First-principles data

Calculations on Ga4NAs3 (space group Amm2, No. 38) with DFT (r2SCAN) yield a density of states within about 0.2 eV of the Fermi energy of 0.093 states/eV per atom.